Calculated properties

Q: What does r²SCAN give for a (210)-oriented surface of La6Ni3Pd3P16S (P-43n) (no spin)?
A: The surface energy is 1.13 J/m².

Q: What does r²SCAN+rVV10 give for the (100) surface of NF3 (Fd-3)?
A: The surface energy is 0.02 J/m².

Task: estimate the r²SCAN result for a (130)-oriented surface of Hf4N5 (I4/m).
Answer: surface energy 1.39 J/m²

Q: What does r²SCAN give for a (001)-oriented surface of Os3GaAlGe3 (P-4)?
A: The surface energy is 2.24 J/m².

Task: estimate the r²SCAN+rVV10 result for a (100)-oriented surface of Sc4SbTe3 (Pm-3m).
Answer: surface energy 0.55 J/m²

Task: estimate the r²SCAN+rVV10 result for the (001) surface of Y2Mg2Ru (I4/mmm).
Answer: surface energy 0.91 J/m²

Q: What does r²SCAN give for a (210)-oriented surface of fluorite-type CuAl2 (Fm-3m)?
A: The surface energy is 1.58 J/m².

Q: What does r²SCAN give for a (11-21)-oriented surface of OsGaAl (P3_112)?
A: The surface energy is 1.93 J/m².

Task: estimate the GGA-PBEsol result for a (0001)-oriented surface of Cs7Ag3 (P-3m1).
Answer: surface energy 0.05 J/m²

Q: What does r²SCAN give for a (100)-oriented surface of La3Cu3Bi2Sb2 (I2_13) (remark: may be polar)?
A: The surface energy is 0.99 J/m².

Q: What does r²SCAN give for a (11-22)-oriented surface of TiSi3C4 (P3m1) (remark: may be polar)?
A: The surface energy is 2.66 J/m².

Q: What does r²SCAN give for the (10-14) surface of Na4YSb3Se8 (R-3m)?
A: The surface energy is 0.34 J/m².